Calculated properties

crystal  space group  method  mean Te-site bond distance (CN = 6) [Å]
calcium tellurate (CaTeO4)  P2/c, monoclinic  r2SCAN meta-GGA  1.954